First-principles data

With DFT (r2SCAN), we obtain for rhombohedral Hf6AlN (R-3) an a-axis length of 8.349 angstrom, a lattice parameter c of 7.548 angstrom, a crystal density of 12.16 g/cm^3, an average nearest-neighbor distance of 2.325 angstrom and a shortest interatomic distance of 2.221 angstrom.
With hybrid DFT (HSE06), we obtain for Bi substituting for S (site 1 of 2) in InPS2Se2 (P1) (1 in 12) an a-axis length of 5.944 angstrom, a lattice parameter b of 6.006 angstrom, a lattice parameter c of 6.287 angstrom, an average distance from the dopant site to its nearest neighbor of 2.642 angstrom and a volumetric strain based on volume per atom of 2.211 %.
With DFT (r2SCAN), we obtain for LaTiNi2Ge2 (P-3m1) an a-axis length of 4.109 angstrom, a lattice parameter c of 7.103 angstrom, a crystal density of 7.184 g/cm^3, an average nearest-neighbor distance of 2.563 angstrom and a shortest interatomic distance of 2.402 angstrom.
Calculations on triclinic Ru10Pd2Ga11Pb (P1) with DFT (r2SCAN) yield an a-axis length of 7.426 angstrom, a lattice parameter b of 7.426 angstrom and a lattice parameter c of 7.447 angstrom.
Calculations on As substituting for Bi in Bi2Ge3O9 (P63/m) (1 in 4) with r2SCAN+D3(BJ) yield an a-axis length of 6.989 angstrom, a mean dopant-site bond length (CN = 3) of 1.813 angstrom and a volumetric strain based on volume per atom of -0.113 %.
Calculations on tetragonal Ni4Zn3Ge (I4/mmm) with DFT (r2SCAN) yield an a-axis length of 3.839 angstrom, a lattice parameter c of 12.71 angstrom, a crystal density of 8.928 g/cm^3, an average nearest-neighbor distance of 2.474 angstrom and a shortest interatomic distance of 2.465 angstrom.
Calculations on triclinic Sn7Ge9 (P1) with DFT (r2SCAN) yield an a-axis length of 4.289 angstrom, a lattice parameter b of 7.433 angstrom and a lattice parameter c of 14.73 angstrom.
With DFT (r2SCAN), we obtain for an As atom occupying a Ge lattice site (As_Ge) in hexagonal Mg3PtGa3Ge2 (P-62m) (dopant: As, 16.7%) an a-axis length of 6.765 angstrom, a lattice parameter c of 3.999 angstrom, a mean dopant-site bond length (CN = 9) of 2.813 angstrom and a volumetric strain based on volume per atom of 0.055 %.
With DFT (r2SCAN), we obtain for Sc10Ga3Bi3 (P-62m) an a-axis length of 8.287 angstrom and a lattice parameter c of 6.086 angstrom.
Calculations on Be substituting for Al (next to 5 As and 1 P) in GaAl6P3As4 (C2/m) (1 in 18) with DFT-PBEsol yield an a-axis length of 12.11 angstrom, a lattice parameter b of 3.612 angstrom, a lattice parameter c of 11.00 angstrom, a mean dopant-site bond length (CN = 6) of 2.533 angstrom and a volumetric strain based on volume per atom of -0.868 %.
With hybrid DFT (HSE06), we obtain for trigonal GaSiO3 (P-31m) an a-axis length of 4.653 angstrom, a lattice parameter c of 6.104 angstrom, a crystal density of 4.230 g/cm^3, an average nearest-neighbor distance of 1.801 angstrom and a shortest interatomic distance of 1.773 angstrom.
Calculations on a S atom occupying a P lattice site (S_P) (next to 1 Al and 3 Ga) in rhombohedral Ga2Al3N3P2 (R3m) (1-in-8 replacement) with DFT (r2SCAN) yield an a-axis length of 3.397 angstrom, a lattice parameter c of 42.60 angstrom, a mean dopant-site bond length (CN = 4) of 2.322 angstrom and a volumetric strain based on volume per atom of -0.145 %.
With DFT-PBEsol, we obtain for monoclinic IrNi2InB (P2/m) an a-axis length of 3.929 angstrom, a lattice parameter b of 3.930 angstrom and a lattice parameter c of 4.044 angstrom.
With DFT (r2SCAN), we obtain for tetragonal La2Rh4ZnGa3 (P-4m2) an a-axis length of 4.312 angstrom and a lattice parameter c of 10.08 angstrom.
Calculations on monoclinic Mo4SeS2Te5 (Cm) with r2SCAN+rVV10 (remark: doubtful: two programs disagree under rev-vdW-DF2) yield an a-axis length of 28.04 angstrom.
Calculations on a P atom occupying a Te lattice site (P_Te) in rhombohedral KBiSTe (R3m) (1-in-7 replacement) with DFT (r2SCAN) yield an a-axis length of 4.312 angstrom, a lattice parameter c of 23.56 angstrom, a mean dopant-site bond length (CN = 3) of 2.732 angstrom and a volumetric strain based on volume per atom of -1.101 %.